Computed values

## vacancy on the Si site near the SiO₂-on-4H-SiC(11̄00) interface, 2.8 Å into the 4H-SiC from interface 1, at a site bonded to 4 C
HSE06 results
remark: one site in one model; this method missed its lab check
optical charge-transition level from charge -1 to -2, relative to the 4H-SiC VBM: 2.74 eV
relaxation energy after the vertical transition from charge -1 to -2: 0.47 eV
optical charge-transition level from charge -2 to -1, relative to the 4H-SiC VBM: 1.86 eV
relaxation energy after the vertical transition from charge -2 to -1: 0.41 eV
ΔQ between the relaxed geometries of charge states -1 and -2: 1.4 amu^½ Å